Simulation summary

Crystal	Symmetry	Case	Functional	Remark	Result
GaP	-	(Si_Ga + v_Ga) complex, most stable geometry for each charge state	HSE	not checked against measurements	lowest principal value of the elastic dipole (positive if it expands the crystal) (charge -2, Fermi level at the valence band top) -10.3 eV; middle principal value of the elastic dipole (positive if it expands the crystal) (charge -2, Fermi level at the valence band top) -9.6 eV; highest principal value of the elastic dipole (positive if it expands the crystal) (charge -2, Fermi level at the valence band top) -8.4 eV
MgO	-	Re_Mg, most stable geometry for each charge state	r²SCAN	the supercell may bias an open shell's anisotropy; not checked against measurements	lowest principal value of the elastic dipole (positive if it expands the crystal) (charge 0) 3.1 eV; middle principal value of the elastic dipole (positive if it expands the crystal) (charge 0) 3.1 eV; highest principal value of the elastic dipole (positive if it expands the crystal) (charge 0) 5.1 eV
rhombohedral perovskite LaAlO3	-	Co_Al, most stable geometry for each charge state	r²SCAN	rough, as the host's stress is far from linear; the supercell may bias an open shell's anisotropy; not checked against measurements	lowest principal value of the elastic dipole (positive if it expands the crystal) (charge -1, Fermi level at the valence band top) 9.3 eV; middle principal value of the elastic dipole (positive if it expands the crystal) (charge -1, Fermi level at the valence band top) 11.5 eV; highest principal value of the elastic dipole (positive if it expands the crystal) (charge -1, Fermi level at the valence band top) 11.5 eV
Cu2O	#224	(Zn_Cu + v_O) complex, most stable geometry for each charge state	DD-r2SCAN	the supercell may bias an open shell's anisotropy; not checked against measurements	lowest principal value of the elastic dipole (positive if it expands the crystal) (charge 0) -12.3 eV; middle principal value of the elastic dipole (positive if it expands the crystal) (charge 0) -11.9 eV; highest principal value of the elastic dipole (positive if it expands the crystal) (charge 0) -11.4 eV
m-ZrO2	-	(Ca_Zr + v_O) complex, most stable geometry for each charge state	HSE	the supercell may bias an open shell's anisotropy; not checked against measurements	lowest principal value of the elastic dipole (positive if it expands the crystal) (charge -1, Fermi level at the valence band top) 3.4 eV; middle principal value of the elastic dipole (positive if it expands the crystal) (charge -1, Fermi level at the valence band top) 4.4 eV; highest principal value of the elastic dipole (positive if it expands the crystal) (charge -1, Fermi level at the valence band top) 10.5 eV
monoclinic Ga2O3	-	(N_O + Zn_Ga) complex, most stable geometry for each charge state	r²SCAN	the pair may not be bound; the supercell may bias an open shell's anisotropy; not checked against measurements	lowest principal value of the elastic dipole (positive if it expands the crystal) (charge -1, Fermi level at the valence band top) 4.0 eV; middle principal value of the elastic dipole (positive if it expands the crystal) (charge -1, Fermi level at the valence band top) 6.6 eV; highest principal value of the elastic dipole (positive if it expands the crystal) (charge -1, Fermi level at the valence band top) 8.7 eV
4H-SiC	#186	(S_C + Ti_Si) complex, most stable geometry for each charge state	HSE	not checked against measurements	lowest principal value of the elastic dipole (positive if it expands the crystal) (charge +1, Fermi level at the valence band top) 7.9 eV; middle principal value of the elastic dipole (positive if it expands the crystal) (charge +1, Fermi level at the valence band top) 26.9 eV; highest principal value of the elastic dipole (positive if it expands the crystal) (charge +1, Fermi level at the valence band top) 28.8 eV
GaN	-	(Be_Ga + Si_Ga) complex, most stable geometry for each charge state	r²SCAN	not checked against measurements	lowest principal value of the elastic dipole (positive if it expands the crystal) (charge 0) -15.8 eV; middle principal value of the elastic dipole (positive if it expands the crystal) (charge 0) -15.4 eV; highest principal value of the elastic dipole (positive if it expands the crystal) (charge 0) -13.9 eV
GaAs	-	(Ga_As + N_As) complex, most stable geometry for each charge state	HSE	the spin is unsure	lowest principal value of the elastic dipole (positive if it expands the crystal) (charge 0) -13.0 eV; middle principal value of the elastic dipole (positive if it expands the crystal) (charge 0) -12.1 eV; highest principal value of the elastic dipole (positive if it expands the crystal) (charge 0) -8.2 eV
zircon-type HfSiO4	-	(Ti_Hf + H_i) complex, most stable geometry for each charge state	HSE	the supercell may bias an open shell's anisotropy; not checked against measurements	lowest principal value of the elastic dipole (positive if it expands the crystal) (charge 0) -2.0 eV; middle principal value of the elastic dipole (positive if it expands the crystal) (charge 0) 0.0 eV; highest principal value of the elastic dipole (positive if it expands the crystal) (charge 0) 3.5 eV
AlN	-	(Ca_Al + Mg_Al) complex, most stable geometry for each charge state	r²SCAN	the spin is unsure; not checked against measurements	lowest principal value of the elastic dipole (positive if it expands the crystal) (charge 0) 16.5 eV; middle principal value of the elastic dipole (positive if it expands the crystal) (charge 0) 24.7 eV; highest principal value of the elastic dipole (positive if it expands the crystal) (charge 0) 25.2 eV
HfO2	#29	(Si_Hf + Y_Hf) complex, most stable geometry for each charge state	r²SCAN	not checked against measurements	lowest principal value of the elastic dipole (positive if it expands the crystal) (charge -1, Fermi level at the valence band top) 8.4 eV; middle principal value of the elastic dipole (positive if it expands the crystal) (charge -1, Fermi level at the valence band top) 12.9 eV; highest principal value of the elastic dipole (positive if it expands the crystal) (charge -1, Fermi level at the valence band top) 19.4 eV
Si	-	(Al_Si + Pt_Si) complex, most stable geometry for each charge state	r²SCAN	-	lowest principal value of the elastic dipole (positive if it expands the crystal) (charge +1, Fermi level at the valence band top) 0.6 eV; middle principal value of the elastic dipole (positive if it expands the crystal) (charge +1, Fermi level at the valence band top) 3.0 eV; highest principal value of the elastic dipole (positive if it expands the crystal) (charge +1, Fermi level at the valence band top) 3.0 eV
zinc-blende ZnS	F-43m	interstitial Cl, in the lowest form on its migration path	GGA-PBEsol	a rival form or path lies close; not checked against measurements	lowest principal value of the elastic dipole (positive if it expands the crystal) (charge +1, Fermi level at the valence band top) 10.2 eV; middle principal value of the elastic dipole (positive if it expands the crystal) (charge +1, Fermi level at the valence band top) 12.8 eV; highest principal value of the elastic dipole (positive if it expands the crystal) (charge +1, Fermi level at the valence band top) 19.3 eV
β-Si3N4	-	(Ti_Si + v_N) complex, most stable geometry for each charge state	HSE	not checked against measurements	lowest principal value of the elastic dipole (positive if it expands the crystal) (charge +1, Fermi level at the valence band top) -4.8 eV; middle principal value of the elastic dipole (positive if it expands the crystal) (charge +1, Fermi level at the valence band top) 2.6 eV; highest principal value of the elastic dipole (positive if it expands the crystal) (charge +1, Fermi level at the valence band top) 5.0 eV
diamond (C)	-	(Al_C + N_C) complex, most stable geometry for each charge state	r²SCAN	-	lowest principal value of the elastic dipole (positive if it expands the crystal) (charge +1, Fermi level at the valence band top) 22.4 eV; middle principal value of the elastic dipole (positive if it expands the crystal) (charge +1, Fermi level at the valence band top) 28.0 eV; highest principal value of the elastic dipole (positive if it expands the crystal) (charge +1, Fermi level at the valence band top) 30.6 eV